| formula | space group | system | theory | remark | result |
|---|---|---|---|---|---|
| diamond cubic Si | - | interstitial sodium, in its lowest form at each charge | HSE06 | - | relaxation volume in charge state +1 with the Fermi level at the valence band maximum 14.5 Å3; relaxation volume ΔV_rel of the +1 charge state, Fermi energy at the conduction band edge 11.7 Å3; dE_f/dε_∥ ((001) biaxial strain, tension positive, charge state +1, E_F = E_VBM) -112 meV/%; strain derivative of the defect formation energy under uniaxial tension along [110], charge state +1, Fermi level at the VBM -52 meV/% |
| HfZrO4 | Pc, monoclinic | interstitial hydrogen adjacent to fluorine on the oxygen site, polar orthorhombic phase, Hf and Zr in alternate (001) planes, charge -2, on the O site with 2 Zr at 2.04 to 2.16 Å and 1 Hf at 2.13 Å, atom: F with 1 Hf at 2.18 Å, 2 Zr at 2.24 to 2.33 Å and 5 O at 2.52 to 2.72 Å, part of the defect | HSE06 ΔSCF on r2SCAN geometries | such values missed their lab check, which had only other elements | F 1s BE shift referenced to the fluorine-on-oxygen defect with charge +1 -0.87 eV |
| bare Mo(110) | - | reaction [C6H17N2Si]* + Mo(PhEt)2 → [C6H17N2Si]Mo(PhEt)* + PhEt (Mo(PhEt)2 = bis(ethylbenzene)molybdenum) at a full inhibitor layer of bis(dimethylamino)dimethylsilane (bound by SiMe2(NMe2)2 → SiC6H17N2* + ½ H2; 2.0 per nm²), 1.54 nm² cell | rev-vdW-DF2//r2SCAN+rVV10 | not checked against measurements; a structure isn't fully relaxed; an unconfirmed saddle | energy of the transition state with respect to the separated reactants 1.83 eV |
| gaseous Ir(CO)(CNMe) | - | name: carbonyl(methyl isocyanide)iridium | binary-encounter-Bethe (BEB) theory on Hartree-Fock orbitals with an ωB97M-V threshold | not checked against measurements; Hartree-Fock's electronic state may differ from DFT's | Maxwell-averaged electron ionisation rate coefficient ⟨σv⟩ at T_e = 2 eV 9.1e-16 m³/s; Maxwell-averaged electron ionisation rate coefficient ⟨σv⟩ at T_e = 3 eV 5.2e-15 m³/s; Maxwell-averaged electron ionisation rate coefficient ⟨σv⟩ at T_e = 5 eV 2.6e-14 m³/s; Maxwell-averaged electron ionisation rate coefficient ⟨σv⟩ at T_e = 10 eV 1.2e-13 m³/s |
| aqueous-phase scission of the silicon–germanium bond in Si(GeH3)2(OH)-GeH3 (a molecular model for SiGe) by the HF2⁻ ion | - | 3 further explicit waters, etchant at 1 mol/L, associative path | PBE0-D3(BJ)/SMD//B3LYP-D4 | this method missed its lab check; in ωB97M-V/SMD it lies below a neighboring minimum, so is no barrier from that side | Gibbs free energy of TS3 (H transfer) relative to the separated reactants at 25 °C 64.2 kJ mol⁻¹ |
| amorphous InGaZnO4 | - | O atom (bonded to 2 Ga and 1 Zn; 3.56 Å from the defect) at an O vacancy holding one H (charge +1; as H on metal; the missing O was bonded to 2 Ga and 1 Zn; nearest metals Zn at 2.2 Å, Ga at 2.2 Å, Ga at 2.4 Å, Zn at 2.8 Å and Ga at 3.2 Å) | r2SCAN | not checked against measurements; a learned potential made the glass; without the cell's charged background, about 0.2 eV higher per unit of positive charge; with the core hole its sign may differ | O 1s binding energy shift in the initial-state approximation, relative to the O mean in the pristine film 0.36 eV; initial-state chemical shift of the O 1s XPS binding energy from the same atom's defect-free value -0.01 eV |
| fcc iridium (111) with a clean, smooth surface | - | 102 Å² surface cell | LAK + Boltzmann transport | the same calculation in r2SCAN missed its lab check | diffuse scattering fraction 1 - p (0 for specular scattering) 0.478; (ρ − ρ_bulk)·d per surface of a thick film 2.83 μΩ cm nm; complement of the specularity parameter, 1 - p, before structural relaxation (0 for specular scattering) 0.482; resistivity size-effect coefficient per surface, Δρ × t, thick-film limit, diffuse limit (p = 0) 5.92 μΩ cm nm |
| I2* cracking to 2 atomic I* on a RhAl(110) slab with an Al/Rh mixed termination | - | - | RPBE//rev-vdW-DF2 | no saddle, as the path falls straight to the products; a reactant or product has no intact minimum | highest energy on the proposed pathway, relative to the vapor-phase reactant -2.06 eV |
| bare NiSi(010), in the setting Pnma, whose b is the shortest axis | - | surface Si atom (bonded to 4 Ni and Si, and to C of the adsorbate; level with the adsorbate-free surface's top heavy atom) beside intact adsorbed CF3COOH, coverage 0.89 per nm² | PBEsol ΔSCF on r2SCAN+rVV10 geometries | its lab check passed, but had no case like this; the thin slab distorts; the surface is metastable, as it has a lower form; at best metastable, as a reacted form is lower | Si 2p3/2 core-level binding energy relative to E_F (calibrated against one experimental peak) 99.51 eV; ΔBE(Si 2p3/2) vs. the substrate peak -0.26 eV |
| gas-phase reaction MoF6 + SiH3NHSiH3 → Mo(N(SiH3)2)F5 + HF | - | second reactant: a molecular model of an imide bridge; surface modeled: silicon nitride | PBE0-D3(BJ)//ωB97X-D3(BJ) | not checked against measurements | heat of reaction ΔH at 298 K 21.7 kJ mol⁻¹ |
| gaseous AlH(SiH3) | - | name: hydrido(silyl)aluminium | ωB97M-V without VV10//ωB97X-D3(BJ) | - | μ 0.74 D |
| neutral Ar atom interacting with a neutral Pd atom in vacuum | - | lowest electronic state found, relative to the separate atoms | scalar-relativistic CCSD(T) | not checked against measurements | two-body interaction energy at 0.3 Å separation 5844.9 eV; two-body interaction energy at 0.35 Å separation 4019.9 eV; two-body interaction energy at 0.4 Å separation 2797.4 eV; two-body interaction energy at 0.45 Å separation 2011.9 eV; two-body interaction energy at 0.5 Å separation 1486.6 eV; two-body interaction energy at 0.6 Å separation 863.5 eV |
| monoclinic HfO2(010) sandwiched between TiN(001) electrodes with an excess of 3.7 O atoms/nm² | - | Ti atom (bonded to 2 O at 1.93 to 2.21 Å and 4 N at 2.02 to 2.25 Å; bonded to the added O; in the electrode's outer plane) at O on N's site (in the electrode's outer plane) in a stack | r2SCAN ΔSCF | atoms' shifts narrowly missed their lab check; one small model of the interface | Ti 2p3/2 core-level binding energy referenced to E_F and calibrated against one experimental peak 455.90 eV; Ti 2p XPS peak shift on the binding-energy scale, measured from the mean position inside the defect-free electrode 0.93 eV |
| gas-phase dissociation Ta(NtBu)H → Ta(NtBu) + H | - | - | B2GP-PLYP-D3(BJ)//ωB97X-D3(BJ) | not checked against measurements; a ground state's spin is unsure; lacks the spin-orbit correction | ΔE_diss(0 K) 2.58 eV |
| gaseous SnCl2(NCMe) | - | name: (acetonitrile)dichlorotin | ωB97X-D3(BJ) | - | Hirshfeld charge q(Sn) 0.44 e; partial charge per Cl atom (Hirshfeld) -0.28 e; Hirshfeld charge on the acetonitrile ligand 0.11 e |
| HfSiO4 | I41/amd, tetragonal | interstitial hydrogen adjacent to interstitial hydrogen, in its lowest form at each charge | HSE06 | not checked against measurements | Fermi level above E_V at which the stable charge state changes between 0 and -2, for a hydrostatic volume change of -1.5% 5.537 eV; Fermi level above E_V at which the stable charge state changes between 0 and -2, for a hydrostatic volume change of +1.5% 5.510 eV; (0/-2) charge transition level above the VBM at -2% biaxial strain in the (001) plane 5.374 eV; (0/-2) charge transition level above the VBM at +2% biaxial strain in the (001) plane 5.660 eV; (0/-2) charge transition level above the VBM at -1% strain under uniaxial stress along [100], most favorable defect orientation 5.490 eV; (0/-2) charge transition level above the VBM at +1% strain under uniaxial stress along [100], most favorable defect orientation 5.561 eV |
| an adatom of O on free-standing monolayer h-BN | - | - | HSE06 | not checked against measurements | binding energy of the free neutral atom to the sheet (positive if bound) 1.38 eV |
| hydrogenated amorphous silicon carbonitride (a-SiCN:H, 39 at.% H, Si36N22C28H54 cell) | - | reaction Si-N + HBr → Si-Br + H-N of one molecule with one Si-N bond, lowest found in a search over such bonds | PBE0-D3(BJ) on r2SCAN+rVV10 geometries | barely checked against measurements; the glass is a bond-switching model; probably about 0.2 eV too low, to judge by coupled cluster on molecules | transition-state energy relative to the gas-phase molecule and pristine glass -0.15 eV |
| 3C-SiC | - | lithium on the silicon site, neutral, 3 unpaired electrons | PBEsol (partly with r2SCAN force constants) + T-matrix and Boltzmann transport | the same calculation in r2SCAN missed its lab check; leaves out scattering by the defect's spin or reorientation; may not be converged in the phonon mesh; the change in the bonds probably reaches beyond the atoms calculated; rough, as it's largely extrapolated to long waves; from a small supercell, whose images affect the defect strongly | lattice thermal conductivity at 300 K for a defect concentration of 1 × 10²¹ cm⁻³ 80.7 W/m·K |
| GaN(10-10) with one NH2 on each surface Ga atom and one H on each surface N atom | - | Mo atom (in ClMoO2; bonded to 2 O and Cl, and to 2 N of the surface) of the adsorbed product of the step N-H* + MoO2Cl2 → N-MoO2Cl* + HCl, coverage 1.01 per nm² | r2SCAN ΔSCF on r2SCAN+rVV10 geometries | its lab check passed, but had no case like this; its calibration, in a metal, may not carry over; the product may have lower forms; less sure, as electrons probably drifted into a level that the hole pulls down; functionals disagree widely; less sure for a transition metal in a compound | Mo 3d5/2 core-electron binding energy (CEBE) from the adsorbate-free substrate's vacuum level on a scale anchored to one measured line 235.78 eV |
| Ce:HfO2 in the antipolar Pbca phase, 6.25 cation% Ce | - | stress-free, one quasi-random Hf30Ce2O64 cell | PBEsol | not checked against measurements | total energy relative to the ferroelectric orthorhombic phase (Pca21) -12.1 meV per formula unit |
| wurtzite GaN with Y on 50% of the cation sites | - | stress-free, one quasi-random Ga24Y24N48 cell | HSE06 | the same calculation in r2SCAN+rVV10 missed its lab check | ε_xx^∞ (x ⊥ c) 5.60; ε∞ (E ∥ c) 5.70 |
| clean Cu(111) | - | reaction OctSH → C8H17S* + H* (by S-H scission; OctSH = 1-octanethiol), 1.48 nm² cell, gas at 10 Pa | transition-state theory on r2SCAN+rVV10 | this method missed its lab check on sticking probabilities; assumes that the H is carried off | base-10 logarithm of the per-site net rate in s⁻¹ at 150 °C, assuming no competing reactions 4.3; base-10 logarithm of the per-site net rate in s⁻¹ at 250 °C, assuming no competing reactions 4.3; base-10 logarithm of the per-site net rate in s⁻¹ at 350 °C, assuming no competing reactions 4.2; base-10 logarithm of the per-site net rate in s⁻¹ at 450 °C, assuming no competing reactions 4.2 |
| beta-Si3N4 | - | interstitial hydrogen adjacent to germanium on the silicon site, in its lowest form at each charge | r2SCAN | not checked against measurements | relaxation volume in charge state -1 with the Fermi level at the valence band maximum 6.0 Å3; relaxation volume ΔV_rel of the -1 charge state, Fermi energy at the conduction band edge 3.7 Å3; dE_f/dε_∥ ((001) biaxial strain, tension positive, charge state -1, E_F = E_VBM) -244 meV/%; strain derivative of the defect formation energy for uniaxial stress along [100] (tensile strain positive), charge state -1, E_F at the VBM, minimum over defect orientations -159 meV/%; max. dE_f/dε over orientations (uniaxial stress ∥ [100], tensile ε > 0, q = -1, E_F = E_VBM) 8 meV/% |